Simulation summary

We ran MACE-MPA-0 (machine-learned potential) on ZrWTi2 (Fm-3m) and found that its lowest optical phonon at the zone centre (negative if imaginary) is 86.42 cm⁻¹. When rhombohedral ZnLaPtAu (No. 160) is calculated with PBEsol, the elastic Debye temperature is 207.9 K. When HfZr3Ni2 (P4mm) is calculated with mBEEF, the density of states within about 0.2 eV of the Fermi level is 0.859 states/eV per atom. We ran HSE06 on tetragonal AgCd₂AlS₄ (No. 121) and found that its calculated smallest direct gap is 2.519 eV.